[HSE06 hybrid DFT] O3 Rh1 Sr1 in Cmcm: calculated energy gap = 0.00 eV
[r2SCAN meta-GGA] Ag2ZnF6 in P21/c: calculated energy gap = 1.03 eV